Calculated properties

compound & theory & result \\
\hline
P6$_3$/mmc LaSeF(10-10) with an I4/mmm HfH$_2$(101) overlayer & r2SCAN+rVV10 & shortest nearest-neighbour distance across the interface 2.14 Å; interface dipole potential 0.404 eV \\
P21212 Pd7Se4(010) on C2/c SrSiO3(100), fit 2 & r2SCAN+rVV10 & shortest nearest-neighbour distance across the interface 2.16 Å; interface dipole potential 1.81 eV \\
Fdd2 PdF4(100) on P41212 SiO2(101) & r2SCAN+rVV10 & shortest nearest-neighbour distance across the interface 1.57 Å; interface dipole potential -0.630 eV \\
Pm-3m Ni3Si(100) on I-42m Cu2ZnGeS4(001) & r2SCAN+rVV10 & shortest nearest-neighbour distance across the interface 2.13 Å; interface dipole potential 0.422 eV \\
P4$_2$/nmc HfO$_2$(100) with a Fm-3m Au(111) overlayer, fit 4 & r2SCAN+rVV10 & shortest nearest-neighbour distance across the interface 2.45 Å; interface dipole potential 0.961 eV \\
Fm-3m Pt(100) on Fdd2 TiP2S6(100), fit 2 & r2SCAN+rVV10 & shortest nearest-neighbour distance across the interface 2.18 Å; interface dipole potential 0.450 eV \\
Fm-3m CaS(100) with a Pm-3m CoGa(110) overlayer & r2SCAN+rVV10 & shortest nearest-neighbour distance across the interface 2.37 Å; interface dipole potential 2.32 eV \\
Fd-3m C(110) with a F-43m InAs(110) overlayer, fit 2 & r2SCAN+rVV10 & shortest nearest-neighbour distance across the interface 2.00 Å \\
F-43m ZnSe(100) with an Im-3m Cr(100) overlayer, fit 2 & r2SCAN+rVV10 & shortest nearest-neighbour distance across the interface 2.45 Å; interface dipole potential -2.48 eV \\
P63/mmc Pt2Si3(0001) on P-3m1 CaCd2P2(0001) & r2SCAN+rVV10 & shortest nearest-neighbour distance across the interface 2.28 Å; interface dipole potential 1.31 eV \\
Pmn2$_1$ Cu$_2$ZnSiS$_4$(110) with a P6/mmm TaB$_2$(10-12) overlayer, fit 2 & r2SCAN+rVV10 & shortest nearest-neighbour distance across the interface 2.04 Å; interface dipole potential 0.118 eV \\
P4mm PbTiO$_3$(100) with a Pnma SrNbO$_3$(010) overlayer & r2SCAN+rVV10 & shortest nearest-neighbour distance across the interface 2.01 Å; interface dipole potential -1.08 eV \\